DFT results

According to r2SCAN, the FeMn4Hf5 (110) surface (P4/mmm) (8.8 Å slab) has a mean nearest-neighbor separation of 2.678 Å, a distance between the top and bottom atomic planes of the slab of 7.079 Å and a minimum nearest-neighbour distance of 2.595 Å.
At the r2SCAN level, the NiCo4Fe5 (110) surface (P4/m) (8.8 Å slab) shows a mean nearest-neighbor separation of 2.399 Å, a distance between the top and bottom atomic planes of the slab of 7.885 Å and a minimum nearest-neighbour distance of 2.343 Å.
At the r2SCAN level, the (100) surface of TiMo (Pmmn) (4.4 Å film) shows a mean nearest-neighbor separation of 2.522 Å, a distance between the top and bottom atomic planes of the slab of 2.433 Å and a minimum nearest-neighbour distance of 2.415 Å.
At the r2SCAN level, the IrFe2 (100) surface (C2/m) (4.2 Å slab) shows a mean nearest-neighbor separation of 2.492 Å, a distance between the top and bottom atomic planes of the slab of 2.843 Å and a minimum nearest-neighbour distance of 2.467 Å.
At the r2SCAN level, the MoNbTi2C4 (11-20) surface (R-3m) (4.6 Å slab) shows a mean nearest-neighbor separation of 2.110 Å, a distance between the top and bottom atomic planes of the slab of 3.115 Å and a minimum nearest-neighbour distance of 2.041 Å.
At the HSE06 level, the (100) surface of Cs2PbBr4 (C2/m) (12.5 Å film) shows a mean nearest-neighbor separation of 3.209 Å, a distance between the top and bottom atomic planes of the slab of 10.80 Å and a minimum nearest-neighbour distance of 2.994 Å.
According to r2SCAN, the YBa2S3 (11-20) surface (P-3m1) (12.5 Å slab) has a mean nearest-neighbor separation of 2.902 Å, a distance between the top and bottom atomic planes of the slab of 10.98 Å and a minimum nearest-neighbour distance of 2.624 Å.
At the PBEsol level, the ordered LaAgSi0.5Sn0.5 (11-20) surface (P3m1) (9.3 Å slab) shows a mean nearest-neighbor separation of 2.787 Å, a distance between the top and bottom atomic planes of the slab of 7.494 Å and a minimum nearest-neighbour distance of 2.618 Å.
According to r2SCAN, the In3Ti4 (10-10) surface (P63/m) (13.8 Å slab) has a mean nearest-neighbor separation of 2.811 Å, a distance between the top and bottom atomic planes of the slab of 12.93 Å and a minimum nearest-neighbour distance of 2.726 Å.
At the r2SCAN+D3(BJ) level, a sheet of ZrTe3 (P21/m) (1 layer) shows a mean nearest-neighbor separation of 2.882 Å, a height difference Δz between the highest and lowest atoms of 6.755 Å, a lattice parameter a of 3.942 Å and a b-axis length of 5.936 Å.
At the r2SCAN level, the Al2Ga2Rh3 (0001) surface (R-3m) (6.7 Å slab) shows a mean nearest-neighbor separation of 2.533 Å, a distance between the top and bottom atomic planes of the slab of 5.099 Å and a minimum nearest-neighbour distance of 2.520 Å.
At the r2SCAN level, the (100) surface of NbMo4 (I4/m) (10.6 Å film) shows a mean nearest-neighbor separation of 2.657 Å, a distance between the top and bottom atomic planes of the slab of 9.450 Å and a minimum nearest-neighbour distance of 2.547 Å.
At the r2SCAN level, the CdAs2 (001) surface (P21/c) (8.2 Å slab) shows a mean nearest-neighbor separation of 2.464 Å, a distance between the top and bottom atomic planes of the slab of 6.811 Å and a minimum nearest-neighbour distance of 2.392 Å.
At the HSE06 level, the (11-20) surface of YZnAsO (R-3m) (3.9 Å film) shows a mean nearest-neighbor separation of 2.270 Å, a distance between the top and bottom atomic planes of the slab of 2.556 Å and a minimum nearest-neighbour distance of 2.099 Å.
According to r2SCAN, the Ni2VGe (010) surface (P21/m) (7.6 Å slab) has a mean nearest-neighbor separation of 2.375 Å, a distance between the top and bottom atomic planes of the slab of 6.115 Å and a minimum nearest-neighbour distance of 2.308 Å.
At the PBEsol level, a film with its surfaces parallel to the (100) planes of NiPt2W (~10 Å thick ({110} of the parent tetragonal lattice), outermost Ni replaced by Pd) shows a mean nearest-neighbor separation of 2.622 Å, a height difference Δz between the highest and lowest atoms of 7.822 Å and a substituent–host NN distance in the slab of 2.655 Å.
At the PBEsol level, a (001) film of NiPt (about 8 Å thick, with Fe for the outermost Ni) shows a mean nearest-neighbor separation of 2.607 Å, a height difference Δz between the highest and lowest atoms of 5.701 Å and a substituent–host NN distance in the slab of 2.607 Å.
At the r2SCAN level, the ordered In0.8Ga0.2As0.4Sb0.6 (100) surface (I-4m2) (6.7 Å slab) shows a mean nearest-neighbor separation of 2.687 Å, a distance between the top and bottom atomic planes of the slab of 5.194 Å and a minimum nearest-neighbour distance of 2.459 Å.
According to r2SCAN, the Al6CuRh5 (001) surface (Immm) (19.1 Å slab) has a mean nearest-neighbor separation of 2.541 Å, a distance between the top and bottom atomic planes of the slab of 17.20 Å and a minimum nearest-neighbour distance of 2.449 Å.
According to HSE06, the ordered Hg0.5Zn0.5S0.25Te0.75 (010) surface (Cm) (4.3 Å slab) has a mean nearest-neighbor separation of 2.486 Å, a distance between the top and bottom atomic planes of the slab of 3.430 Å and a minimum nearest-neighbour distance of 2.268 Å.
According to r2SCAN+D3(BJ), a 2D sheet of Sn2VSe6 (P-31m) (1-layer-thick film) has a mean nearest-neighbor separation of 2.555 Å, a height difference Δz between the highest and lowest atoms of 3.025 Å and a lattice parameter a of 6.504 Å.
At the r2SCAN level, the Zn4Au2Zr3 (001) surface (C2/m) (7.0 Å slab) shows a mean nearest-neighbor separation of 2.667 Å, a distance between the top and bottom atomic planes of the slab of 5.231 Å and a minimum nearest-neighbour distance of 2.559 Å.
At the HSE06 level, the GaZnAgTe3 (010) surface (Cm) (10.8 Å slab) shows a mean nearest-neighbor separation of 2.623 Å, a distance between the top and bottom atomic planes of the slab of 9.525 Å and a minimum nearest-neighbour distance of 2.539 Å.
At the r2SCAN level, the LaMg3 (0001) surface (P63/mmc) (10.5 Å slab) shows a mean nearest-neighbor separation of 3.235 Å, a distance between the top and bottom atomic planes of the slab of 7.985 Å and a minimum nearest-neighbour distance of 3.171 Å.
At the HSE06 level, the Al2InNP2 (100) surface (I-4m2) (3.7 Å slab) shows a mean nearest-neighbor separation of 2.101 Å, a distance between the top and bottom atomic planes of the slab of 4.142 Å and a minimum nearest-neighbour distance of 1.798 Å.
According to r2SCAN, the Pd4Pt3Hf (010) surface (Immm) (9.9 Å slab) has a mean nearest-neighbor separation of 2.725 Å, a distance between the top and bottom atomic planes of the slab of 8.080 Å and a minimum nearest-neighbour distance of 2.664 Å.
At the r2SCAN level, the AlPtSc (001) surface (Pnma) (11.3 Å slab) shows a mean nearest-neighbor separation of 2.562 Å, a distance between the top and bottom atomic planes of the slab of 9.924 Å and a minimum nearest-neighbour distance of 2.485 Å.
At the r2SCAN level, the (11-20) surface of Mo2C (R-3m) (7.4 Å film) shows a mean nearest-neighbor separation of 2.054 Å, a distance between the top and bottom atomic planes of the slab of 6.005 Å and a minimum nearest-neighbour distance of 1.986 Å.
According to r2SCAN, the OsLaRa2O6 (110) surface (Fm-3m) (6.1 Å slab) (remark: not the ground state) has a mean nearest-neighbor separation of 2.147 Å, a distance between the top and bottom atomic planes of the slab of 4.991 Å and a minimum nearest-neighbour distance of 1.856 Å.
At the r2SCAN level, the AlAgZr (11-20) surface (P63/mmc) (4.5 Å slab) shows a mean nearest-neighbor separation of 2.895 Å, a distance between the top and bottom atomic planes of the slab of 2.790 Å and a minimum nearest-neighbour distance of 2.887 Å.
At the r2SCAN level, the AgPdZr (11-20) surface (P63/mmc) (9.4 Å slab) shows a mean nearest-neighbor separation of 2.697 Å, a distance between the top and bottom atomic planes of the slab of 7.128 Å and a minimum nearest-neighbour distance of 2.653 Å.
According to r2SCAN, the (001) surface of Rb2VSe5 (C2) (14.8 Å film) (remark: not the ground state) has a mean nearest-neighbor separation of 2.608 Å, a distance between the top and bottom atomic planes of the slab of 13.63 Å and a minimum nearest-neighbour distance of 2.229 Å.